Formula  Space group  measured  Functional  Result
θ-TaN  P-6m2  TaN (hexagonal, P-62m): density 14.1 g/cm³ (directly measured, not X-ray density), cohesive energy 7.8 eV per atom (atomization enthalpy at 298 K, thermochemical cycle)  r2SCAN  density ρ 15.03 g/cm3; energy of cohesion 7.71 eV per atom; D(E_F) 0.027 per eV per atom
Ti4NbN5  C2/m  -  r2SCAN  density ρ 6.04 g/cm3; formation energy ΔE_cp relative to the most competing phases 42 meV per atom; energy of cohesion 6.69 eV per atom; D(E_F) 0.41 per eV per atom
LaCeAl2O6  R32  -  r2SCAN  density ρ 6.58 g/cm3; energy of cohesion 6.80 eV per atom
orthorhombic CaBr2  -  density 3.32 g/cm³, cohesive energy 257.3 kcal/mol (experimental atomization energy per formula unit)  r2SCAN+rVV10  density ρ 3.45 g/cm3; formation energy ΔE_cp relative to the most competing phases 6 meV per atom; energy of cohesion 4.01 eV per atom